First-principles data

Calculations on ZrTiCo2P2 in P-4m2 with r2SCAN yield a mass density of 6.184 g/cc, a mean nearest-neighbour (NN) spacing of 2.391 Å, a unit-cell parameter a of 3.926 Å, a lattice parameter c of 5.556 Å and an average distance from the P site to its 4 nearest neighbors of 2.405 Å.

With PBE, we obtain for orthorhombic AlSc2N3 in Immm a mass density of 4.147 g/cc, a mean nearest-neighbour (NN) spacing of 2.141 Å, a unit-cell parameter a of 3.085 Å, a b lattice parameter of 4.466 Å, a lattice parameter c of 9.237 Å and an average distance from the Al site to its 6 nearest neighbors of 2.149 Å.